Calculated properties

Pd4AuCu, (110) film, about 12 Å thick, with Cd for the outermost Au by HSE06 → WF 4.84 eV
NbRu2Fe(110) surface in #123, d_slab = 6.6 Å by PBEsol → WF 4.72 eV
La2Rh2Au(100) surface in #127, d_slab = 11.1 Å by HSEsol+SOC → WF 2.78 eV
Pd2AgCuIn(11-20) surface in #160, d_slab = 8.7 Å by N12 (remark: doubtful: the cells may differ in a second way, such as a distortion that only some of them made, so their differences needn't come from the stated change) → WF 3.93 eV
Pt4Si in P4/nmm, (100) surface, 5.9 Å film by r2SCAN → WF 5.35 eV
Rh7Ni2(0001) surface in #162, d_slab = 12.8 Å by PBEsol → WF 5.34 eV
TiNbWAl(110) surface in #216, d_slab = 6.7 Å by HSE06 → WF 4.58 eV
NbZnGa(100) surface in #129, d_slab = 9.2 Å by optB86b-vdW → WF 4.52 eV
MnP-type PdGe(110) surface, d_slab = 6.1 Å by r²SCAN+SOC → WF 4.61 eV
RhAs, (100)-oriented slab, approx. thickness 11 Å, Sb instead of the outermost As by HSE06 → WF 4.63 eV
FeCo5(110) surface in #123, d_slab = 10.4 Å by HSE06 (remark: doubtful: the run may have ended in a false, metastable or unconverged electronic or spin state) → WF 4.18 eV
IrBi2(001) surface in #12, d_slab = 5.8 Å by PBEsol (remark: doubtful: the cells may differ in a second way, such as a distortion that only some of them made, so their differences needn't come from the stated change) → WF 4.15 eV
CaCu9Cd2, (100)-oriented slab, approx. thickness 8 Å, Ag instead of the outermost Cd by LDA → WF 4.55 eV
Cr2Mn, (0001)-oriented slab, approx. thickness: 12 Å, orientation: {111} (parent cubic basis), substitution: W for outermost Cr by r2SCAN (remark: doubtful) → WF 4.02 eV
BaMg2Sn2(100) surface in #129, d_slab = 4.9 Å by HSE06 → WF 3.19 eV
Rh8Ni(001) surface in #139, d_slab = 3.8 Å by r2SCAN → WF 5.21 eV